Q: What does PET-OMAD-S (machine-learned potential) give for C3Si2Ta3Ti2 (R3m)?
A: The heat of formation is -0.69 eV atom⁻¹.

Q: What does AM05 give for SnSi5C4Ge2 (Pmm2) (remark: doubtful: it includes the strain energy of another functional's geometry)?
A: The heat of formation is 0.30 eV atom⁻¹.

Task: estimate the MACE-MPA-0 (machine-learned potential) result for a sheet of GeSSe.
Answer: heat of formation -0.13 eV atom⁻¹

Task: estimate the DFT-PBE result for Sn4GeS3Te2 (R3m).
Answer: heat of formation -0.29 eV atom⁻¹